formula & symmetry & case & method & result \\
\hline
Zr2MnIr2CuAl2 & Fmm2 & +2.25% biaxial strain in the (100) plane & r2SCAN meta-GGA & mean density of states in a window of roughly ±0.4 eV centred on E$_{F}$ 0.380 states/eV per atom; strain energy 14.62 meV/atom; mean in-plane stress σ$_{∥}$ (positive = tensile) 6.659 GPa \\
SrCaMg2Zn2Ge4 & C222 & +2% uniaxial strain along [001] & PET-OMAD-S (machine-learned potential) & atomic volume 20.8 Å^3/atom \\